Computed values

| compound | system | functional | remark | result |
|---|---|---|---|---|
| the aqueous cleavage of the Si-Sn bond of SiF3-SnH3 (a cluster model of SiGeSn) by water | 3 further explicit waters, in pure water, associative path | PBE0-D3(BJ)/SMD//B3LYP-D4 | this method missed its lab check | Gibbs energy barrier at 25 °C (largest rise from the reactants or any minimum reached first) 51.1 kJ/mol; log10 of the Eyring rate per bond in s⁻¹ (25 °C, in pure water) 3.8 |
| GeH2(SiH3)–SiH3 + H3O⁺(aq) (Ge–Si acid hydrolysis, SiGe cluster model) | 1 M etchant, +3 explicit H2O, direct reaction, no adduct formed | PBE0-D3(BJ)/SMD//B3LYP-D4 | this method missed its lab check; ωB97M-V's barriers for Ge and SiGe are far above those from measured etch rates | Gibbs energy barrier at 25 °C (largest rise from the reactants or any minimum reached first) 198.6 kJ/mol; log10 of the Eyring rate per bond in s⁻¹ (25 °C, 1 mol/L of etchant) -22.0 |
| aqueous reaction of the OH⁻ ion with Zr(OH)3-NH2 (a model cluster for the oxidised surface of zirconium nitride) that breaks the Zr–N bond | microsolvated by 3 additional H2O, c(etchant) = 1 mol/L, bond hydrolysis | DLPNO-CCSD(T)/CBS//B3LYP-D4 plus ωB97M-V/SMD solvation | this method missed its lab check; the metal has fewer neighbors than in many solids, so may react far more easily than its film; the metal may hold too few waters; ωB97M-V's barriers on metals are below measured ones | Gibbs energy barrier at 25 °C (largest rise from the reactants or any minimum reached first) 44.0 kJ/mol; log10 of the Eyring rate per bond in s⁻¹ (25 °C, 1 mol/L of etchant) 5.1 |
| aqueous cleavage of the Ge-Si bond of Ge(OSiH3)3-SiH3 (a cluster model of SiGe under its native oxide) by water | 3 additional explicit water molecules, pure water, associative pathway, not the lowest one found | ωB97M-V/SMD//B3LYP-D4 | this method missed its lab check; ωB97M-V's barriers for Ge and SiGe are far above those from measured etch rates | Gibbs energy barrier at 25 °C (largest rise from the reactants or any minimum reached first) 188.4 kJ/mol |
| aqueous cleavage of the Si-N bond of Si(NH2)3-NHSiH3 (a cluster model of silicon nitride) by acetic acid | extra explicit waters: 3, etchant: 1 M, mechanism: associative | ωB97M-V/C-PCM//B3LYP-D4 | this method missed its lab check; probably overstates the barrier, as another protonated group would leave first; ωB97M-V's Si-N barriers are far below those from measured etch rates | Gibbs energy barrier at 25 °C (largest rise from the reactants or any minimum reached first, even off the path) 96.9 kJ/mol; log10 of the Eyring rate per bond in s⁻¹ (25 °C, 1 mol/L of etchant) -4.2 |
| aqueous etch step in which H3PO4 breaks the Si-O bond of the Ti-silicate cluster Si(OH)3-OTi(OH)3 | 3 extra explicit H2O, [etchant] = 1 M, associative alternative to the lowest pathway found | r2SCAN-D4/SMD//B3LYP-D4 | this method missed its lab check; the metal has fewer neighbors than in many solids, so may react far more easily than its film; the metal may hold too few waters; forms with a further bridge, which can be much lower, were left out | Gibbs energy barrier at 25 °C (largest rise from the reactants or any minimum reached first) 72.3 kJ/mol |
| aqueous cleavage of the Si-O bond of Si(OPO(OH)2)(OSiH3)2-OSiH3 (a cluster model of SiO2) by water (helped by H3PO4) | extra explicit waters: 3, etchant: 1 M, mechanism: associative | ωB97M-V/SMD//B3LYP-D4 | this method missed its lab check | Gibbs energy barrier at 25 °C (largest rise from the reactants or any minimum reached first) 43.9 kJ/mol; log10 of the Eyring rate per bond in s⁻¹ (25 °C, 1 mol/L of etchant) 5.1; log10 of the second-order Eyring rate constant per bond in L mol⁻¹ s⁻¹ (25 °C, dilute limit) 5.3 |
| aqueous cleavage of the Si-Si bond of SiH(OSiH3)2-SiH3 (a cluster model of silicon's native oxide) by F⁻ | extra explicit waters: 3, etchant: 1 M, mechanism: associative | PBE0-D3(BJ)/SMD//B3LYP-D4 | this method missed its lab check; B3LYP-D4 and ωB97M-V disagree, so the saddle may be misplaced | Gibbs energy barrier at 25 °C (largest rise from the reactants or any minimum reached first) 61.6 kJ/mol; log10 of the Eyring rate per bond in s⁻¹ (25 °C, 1 mol/L of etchant) 2.0 |
| hydrolysis of the Si–O bond in the SiO2 cluster model Si(OSiH3)(OH)F-OSiH3 by H2O in aqueous solution | 3 additional explicit water molecules, pure water, associative pathway, not the lowest one found | r2SCAN-D4/SMD//B3LYP-D4 | this method missed its lab check | Gibbs energy barrier at 25 °C (largest rise from the reactants or any minimum reached first) 49.3 kJ/mol |
| Si–O bond cleavage in Si(OH)2F-OSi(OH)3 (a cluster model of SiO2) by HF in aqueous solution | extra explicit waters: 3, etchant: 1 M, mechanism: associative | PBE0-D3(BJ)/SMD//B3LYP-D4 | this method missed its lab check | Gibbs energy barrier at 25 °C (largest rise from the reactants or any minimum reached first) 42.0 kJ/mol; log10 of the Eyring rate per bond in s⁻¹ (25 °C, 1 mol/L of etchant) 5.4 |
| aqueous HO2⁻ etch step that breaks the Sn-O bond of the SnO2 model cluster Sn(OH)3-OSn(OH)3 but not the etchant's O-O bond | 3 additional explicit water molecules, 1 M etchant, pathway in which the metal first binds the incoming group | LC-ωPBE-D3(BJ)/SMD//B3LYP-D4 | this method missed its lab check; the metal has fewer neighbors than in many solids, so may react far more easily than its film; the metal may hold too few waters; ωB97M-V's barriers on metals are below measured ones; forms with a further bridge, which can be much lower, were left out | Gibbs energy barrier at 25 °C (largest rise from the reactants or any minimum reached first) 36.9 kJ/mol; log10 of the Eyring rate per bond in s⁻¹ (25 °C, 1 mol/L of etchant) 6.3 |
| the aqueous oxidation of the Si-Ge bond of SiH2(GeH3)-GeH3 (a cluster model of SiGe) by ClO⁻ | 3 further explicit waters, etchant at 1 mol/L, multistep oxidation | PBE0-D3(BJ)/SMD//B3LYP-D4 | this method missed its lab check; ωB97M-V's barriers for Ge and SiGe are far above those from measured etch rates | Gibbs energy barrier at 25 °C (largest rise from the reactants or any minimum reached first) 51.1 kJ/mol; log10 of the Eyring rate per bond in s⁻¹ (25 °C, 1 mol/L of etchant) 3.8 |
| OH⁻-induced rupture of the Si–C bond of Si(OH)3-CH2SiH3 (a molecular model of SiC or SiCO) in aqueous media | extra explicit waters: 3, etchant: 1 M, mechanism: associative | r2SCAN-D4/SMD//B3LYP-D4 | this method missed its lab check | Gibbs energy barrier at 25 °C (largest rise from the reactants or any minimum reached first) 100.1 kJ/mol; log10 of the Eyring rate per bond in s⁻¹ (25 °C, 1 mol/L of etchant) -4.7 |
| aqueous cleavage of the Hf-N bond of Hf(NH2)3-NHHf(NH2)3 (a cluster model of a nitrogen-rich nitride of Hf) by HF | 3 additional explicit water molecules, 1 M etchant, pathway in which the metal first binds the incoming group | ωB97M-V/C-PCM//B3LYP-D4 | this method missed its lab check; the metal has fewer neighbors than in many solids, so may react far more easily than its film; the metal may hold too few waters; ωB97M-V's barriers on metals are below measured ones; forms with a further bridge, which can be much lower, were left out | Gibbs energy barrier at 25 °C (largest rise from the reactants or any minimum reached first, even off the path) 56.7 kJ/mol; log10 of the Eyring rate per bond in s⁻¹ (25 °C, 1 mol/L of etchant) 2.9 |
| the aqueous cleavage of the Si-C bond of Si(OH)3-CH2SiH3 (a cluster model of SiC or SiCO) by HF with H3O⁺ | 3 further explicit waters, etchant at 1 mol/L, its parts already together, dissociative path | r2SCAN-D4/SMD//B3LYP-D4 | this method missed its lab check | Gibbs energy barrier at 25 °C (largest rise from the reactants or any minimum reached first) 134.8 kJ/mol; log10 of the Eyring rate per bond in s⁻¹ (25 °C, 1 mol/L of preassociated etchant) -10.8 |
| Si(SiH3)(SnH3)(OH)-H + H2O (aqueous Si-H cleavage, SiGeSn cluster model) | 3 additional explicit water molecules, pure water, associative pathway, not the lowest one found | LC-ωPBE-D3(BJ)/SMD//B3LYP-D4 | this method missed its lab check; a structure keeps a stray imaginary mode | Gibbs energy barrier at 25 °C (largest rise from the reactants or any minimum reached first) 113.2 kJ/mol |
| aqueous reaction Hf(OH)3-OSi(OH)3 + H3PO4 (Hf–O cleavage, Hf silicate cluster model) | 3 additional explicit water molecules, 1 M etchant, pathway in which the metal first binds the incoming group | LC-ωPBE-D3(BJ)/SMD//B3LYP-D4 | this method missed its lab check; the metal has fewer neighbors than in many solids, so may react far more easily than its film; the metal may hold too few waters; ωB97M-V's barriers on metals are below measured ones; forms with a further bridge, which can be much lower, were left out | Gibbs energy barrier at 25 °C (largest rise from the reactants or any minimum reached first, even off the path) 60.1 kJ/mol; log10 of the Eyring rate per bond in s⁻¹ (25 °C, 1 mol/L of etchant) 2.3 |
| the aqueous cleavage of the Si-N bond of Si(NH2)3-NH2 (a cluster model of silicon nitride) by acetic acid | 3 further explicit waters, etchant at 1 mol/L, associative path | LC-ωPBE-D3(BJ)/SMD//B3LYP-D4 | this method missed its lab check; ωB97M-V's Si-N barriers are far below those from measured etch rates | Gibbs energy barrier at 25 °C (largest rise from the reactants or any minimum reached first) 22.8 kJ/mol; log10 of the Eyring rate per bond in s⁻¹ (25 °C, 1 mol/L of etchant) 8.8 |
| aqueous cleavage of the Si-O bond of SiF3-OSi(OH)3 (a cluster model of SiO2) by water (helped by NH4⁺) | 3 extra explicit H2O, [etchant] = 1 M, associative alternative to the lowest pathway found | PBE0-D3(BJ)/SMD//B3LYP-D4 | this method missed its lab check | Gibbs energy barrier at 25 °C (largest rise from the reactants or any minimum reached first) 42.5 kJ/mol |
| Si–Si bond scission by OH⁻ in water for the silicon model cluster Si(OH)3–SiH3 | 6 extra explicit H2O, [etchant] = 1 M, associative alternative to the lowest pathway found | ωB97M-V/SMD//B3LYP-D4 | this method missed its lab check | Gibbs energy barrier at 25 °C (largest rise from the reactants or any minimum reached first) 55.3 kJ/mol |
| acid hydrolysis of the Si–C bond in the low-k organosilicate cluster model Si(OH)3-CH3 by aqueous H3O⁺ | 3 extra explicit H2O, [etchant] = 1 M, dissociative mechanism | LC-ωPBE-D3(BJ)/SMD//B3LYP-D4 | this method missed its lab check; probably too high, as the hydronium must stay beside the bond | Gibbs energy barrier at 25 °C (largest rise from the reactants or any minimum reached first) 179.9 kJ/mol; log10 of the Eyring rate per bond in s⁻¹ (25 °C, 1 mol/L of etchant) -18.7 |
| the aqueous cleavage of the Si-F bond of SiH(SiH3)2-F (a cluster model of silicon after a halogen's etch) by acid hydrolysis with H3O⁺ | 3 further explicit waters, etchant at 1 mol/L, an alternative to the lowest path found, direct path with no adduct | r2SCAN-D4/SMD//B3LYP-D4 | this method missed its lab check; rough, as a constrained structure stands in for a saddle; probably too high, as the hydronium must stay beside the bond | Gibbs energy barrier at 25 °C (largest rise from the reactants or any minimum reached first) 96.8 kJ/mol |
| aqueous Ge(OH)3-OGe(OH)3 + HF + H3O⁺ reaction (Ge–O cleavage, GeO2 cluster model) | associative route in 1 M pre-associated etchant with 3 extra explicit solvent waters | LC-ωPBE-D3(BJ)/SMD//B3LYP-D4 | this method missed its lab check | Gibbs energy barrier at 25 °C (largest rise from the reactants or any minimum reached first) 39.8 kJ/mol; log10 of the Eyring rate per bond in s⁻¹ (25 °C, 1 mol/L of preassociated etchant) 5.8 |
| Si-N cleavage reaction in silicon nitride wet etching by aqueous OH⁻ (model cluster Si(OH)3-N(SiH3)2) | extra explicit waters: 3, etchant: 1 M, mechanism: associative | PBE0-D3(BJ)/SMD//B3LYP-D4 | this method missed its lab check; ωB97M-V's Si-N barriers are far below those from measured etch rates | Gibbs energy barrier at 25 °C (largest rise from the reactants or any minimum reached first) 75.4 kJ/mol; log10 of the Eyring rate per bond in s⁻¹ (25 °C, 1 mol/L of etchant) -0.4 |